First-principles data

Q: What does r²SCAN give for As substituting for Se (site 1 of 5) in Hf4TaSe10 [P-3m1] (1 in 40) (remark: doubtful: it includes the strain energy of another functional's geometry)?
A: The energy of substitution is 2.2 eV.

Q: What does rVV10 give for gallium replacing tungsten (Ga_W) (site 1 of 3) in trigonal W3VS7Te [P3m1, trigonal] (on 1 of 12 sublattice sites)?
A: The energy of substitution is 4.0 eV.

Q: What does HSE give for the (110) face of triclinic BaSr2CrF8 [P-1, triclinic] (film thickness 3.5 Å)?
A: The conduction band minimum below the vacuum level is 1.6 eV.

Q: What does r²SCAN give for the (010) face of monoclinic Ag3Al5 [Cm, monoclinic] (film thickness 4.4 Å)?
A: The electronic density of states near the Fermi level (within about 0.2 eV) is 0.326 states/eV per atom.